Computed values

Compound; Symmetry; Method; net spin moment [Bohr magnetons per atom]
tetragonal Ge2Y2Zr; P4/mbm, No. 127; r²SCAN; 0.00
tetragonal Cl4Cs2V; I4/mmm, No. 139; r²SCAN+U+rVV10; 0.00
monoclinic InNi2Sc8; C2/m, No. 12; r²SCAN; 0.28
orthorhombic Co3GaGd3; Cmcm, No. 63; r²SCAN; 2.70